DFT results

SCAN+rVV10 predicts that Sc2CI2 [R-3m] (R-3m symmetry prior to optimization) has a ΔE (vs. P-3m1 phase) of 0.49 meV per atom.